Calculated properties

| Crystal | Space group | Case | Theory | Volume [Å³/atom] |
|---|---|---|---|---|
| In2AlSe4 | I-4 | +1.5% biaxial strain in the (001) plane | PET-OMat-S (machine-learned potential) | 30.7 |
| WTiSSe3 | C2/m | pressurized to 1 GPa | rev-vdW-DF2 | 20.1 |